We ran r²SCAN on Hf4CoCu3 (Pmm2) and found that its avg. Bader vol. (Hf) is 15.2 Å³, its avg. Bader vol. (Co) is 18.1 Å³ and its avg. Bader vol. (Cu) is 18.0 Å³.
When Na2SiP2 (Ibam, #72) is calculated with r²SCAN, the hydrostatic pressure coefficient of the energy gap is 1.1 meV/GPa, the computed band-gap deformation potential dE_g/d ln V is -0.04 eV, the computed dE_g^dir/d ln V is 0.44 eV and the incompressibility K is 34.4 GPa.
We ran r2SCAN+rVV10 on NbK7P4 (Pmn21, #31) and found that its avg. Bader vol. (K) is 23.0 Å³, its avg. Bader vol. (Nb) is 16.6 Å³ and its avg. Bader vol. (P) is 44.7 Å³.
When α-beryllium hydride (Ibam, #72) is calculated with r²SCAN, the r2SCAN band gap without spin-orbit coupling is 6.00 eV.
When Ga2PtRhSr (I-4m2, #119) is calculated with r²SCAN, the DOS(E_F) is 0.37 per eV per atom.
When AlNa3F7 (P-1, #2) is calculated with HSE, the computed bandgap energy is 3.38 eV.
We ran HSE on CsPaN2 (R-3m) and found that its computed min. direct gap is 2.39 eV, its computed E_g (with SOC) is 2.00 eV and its computed spin-orbit-corrected direct band-gap energy is 2.00 eV.
We ran r²SCAN on Ag4Pd5 (I4/mmm, #139) and found that its elastic tensor component C11 is 218 GPa, its elastic tensor component C12 is 86.2 GPa, its elastic tensor component C13 is 128 GPa, its elastic tensor component C33 is 178 GPa, its elastic tensor component C44 is 71.4 GPa and its elastic tensor component C66 is 26.1 GPa.